Calculated properties

When a neutral Ir vacancy (4-fold site) in La2MnIr3Si4 (space group P-4m2) (30-atom cell) is calculated with hybrid DFT (HSE06), the density of states within about 0.4 eV of the Fermi level is 0.430 states/eV per atom, the spin polarisation near the Fermi level is 1.00 %, the net spin moment of the cell is 11.63 μB and the largest spin moment on one atom is 4.117 μB.

We ran DFT (PBEsol) on Ni substituting for Zn (next to 1 Al, 8 Au and 5 Zn) in Au5Zn4Al (space group P4/mmm) (1 in 16) and found that its density of states within about 0.4 eV of the Fermi level is 0.256 states/eV per atom.